First-principles data

crystal  space group  functional  result
C10H4Cl4N2O2  C2/c  r2SCAN+rVV10  nearest-neighbour C–H distance 1.09 Å; nearest-neighbour C–N distance 1.30 Å; nearest-neighbour C–O distance 1.36 Å; nearest-neighbour C–C distance 1.38 Å; nearest-neighbour C–Cl distance 1.71 Å
TaNb₂Se₄  C2/m  DFT (r2SCAN)  nearest-neighbour Nb–Se distance 2.57 Å; nearest-neighbour Ta–Se distance 2.59 Å
HfPd₉Al₂  P4/mmm  DFT (r2SCAN)  nearest-neighbour Pd–Al distance 2.69 Å; nearest-neighbour Pd–Pd distance 2.73 Å; nearest-neighbour Hf–Pd distance 2.78 Å
C12H11Cl2HgNOS  P-1  r2SCAN+rVV10  nearest-neighbour H–C distance 1.08 Å; nearest-neighbour N–O distance 1.30 Å; nearest-neighbour N–C distance 1.35 Å; nearest-neighbour C–C distance 1.38 Å; nearest-neighbour C–S distance 1.74 Å; nearest-neighbour Hg–Cl distance 2.32 Å
HfZrPd₂Sn₂  Pm  DFT (r2SCAN)  nearest-neighbour Hf–Pd distance 2.73 Å; nearest-neighbour Pd–Sn distance 2.73 Å; nearest-neighbour Zr–Pd distance 2.75 Å
Ba₂InTeS₅  Cmc2₁  r2SCAN+rVV10  nearest-neighbour Te–S distance 2.42 Å; nearest-neighbour In–S distance 2.45 Å; nearest-neighbour Ba–S distance 3.12 Å
TbRhGe2  Immm  DFT (r2SCAN)  nearest-neighbour Rh–Ge distance 2.44 Å; nearest-neighbour Ge–Ge distance 2.46 Å; nearest-neighbour Tb–Ge distance 2.96 Å; nearest-neighbour Tb–Rh distance 3.17 Å
CaPr2B10O19  C2  DFT (r2SCAN)  nearest-neighbour B–O distance 1.34 Å; nearest-neighbour Pr–O distance 2.28 Å; nearest-neighbour Ca–O distance 2.34 Å
TaRhCu  Ama2  DFT (r2SCAN)  nearest-neighbour Ta–Rh distance 2.62 Å; nearest-neighbour Ta–Cu distance 2.67 Å
Sc₅Ni₂Pt  I4/mcm  DFT (r2SCAN)  nearest-neighbour Ni–Ni distance 2.32 Å; nearest-neighbour Sc–Ni distance 2.61 Å; nearest-neighbour Sc–Pt distance 2.83 Å
Rb₂IrBr₂F₄  I4/mmm  DFT (r2SCAN)  nearest-neighbour Ir–F distance 1.94 Å; nearest-neighbour Ir–Br distance 2.48 Å; nearest-neighbour Rb–F distance 3.29 Å
Rb2AuNpO6  I4/mmm  DFT (r2SCAN)  nearest-neighbour Np–O distance 1.85 Å; nearest-neighbour Au–O distance 1.98 Å; nearest-neighbour Rb–O distance 2.95 Å
CsCu₂F₄  I4₁/a  DFT (r2SCAN)  nearest-neighbour Cu–F distance 1.96 Å; nearest-neighbour Cs–F distance 3.02 Å
Cs₂U₂TiS₆  C2/m  r2SCAN+rVV10  nearest-neighbour Ti–S distance 2.55 Å; nearest-neighbour U–S distance 2.73 Å; nearest-neighbour Cs–S distance 3.45 Å
Y₃IrSn₃  C2/m  DFT (r2SCAN)  nearest-neighbour Ir–Sn distance 2.65 Å; nearest-neighbour Sn–Sn distance 2.95 Å; nearest-neighbour Y–Ir distance 3.04 Å; nearest-neighbour Y–Sn distance 3.04 Å
ZrCo₄Pd  F-43m  DFT (r2SCAN)  nearest-neighbour Co–Co distance 2.40 Å; nearest-neighbour Co–Pd distance 2.82 Å; nearest-neighbour Zr–Co distance 2.82 Å
CoTeBr  R3m  r2SCAN+rVV10  nearest-neighbour Co–Te distance 2.50 Å; nearest-neighbour Co–Br distance 2.51 Å
Zr10Sn7  P-31m  DFT (r2SCAN)  nearest-neighbour Zr–Sn distance 2.81 Å; nearest-neighbour Zr–Zr distance 2.97 Å
CsBe₂PH₂  Cmcm  DFT (r2SCAN)  nearest-neighbour Be–H distance 1.52 Å; nearest-neighbour Be–P distance 2.17 Å; nearest-neighbour Cs–H distance 3.26 Å
C₆H₁₆N₆O₁₀Zn  C2/c  r2SCAN+rVV10  nearest-neighbour O–H distance 0.98 Å; nearest-neighbour N–H distance 1.01 Å; nearest-neighbour C–O distance 1.25 Å; nearest-neighbour C–N distance 1.33 Å; nearest-neighbour Zn–O distance 2.08 Å
La₂MgZnSe₅  Cmc2₁  DFT (r2SCAN)  nearest-neighbour Zn–Se distance 2.41 Å; nearest-neighbour Mg–Se distance 2.66 Å; nearest-neighbour La–Se distance 3.02 Å
AgPdO₂  I4₁22  DFT (r2SCAN)  nearest-neighbour Pd–O distance 2.03 Å; nearest-neighbour Ag–O distance 2.13 Å
Li₂Zr₂Pt₂GaAl  P-4m2  DFT (r2SCAN)  nearest-neighbour Li–Ga distance 2.72 Å; nearest-neighbour Li–Zr distance 2.72 Å; nearest-neighbour Pt–Al distance 2.72 Å; nearest-neighbour Zr–Pt distance 2.72 Å
CsPtUSe3  Cmcm  r2SCAN+rVV10  nearest-neighbour Pt–Se distance 2.49 Å; nearest-neighbour U–Se distance 2.81 Å; nearest-neighbour Cs–Se distance 3.58 Å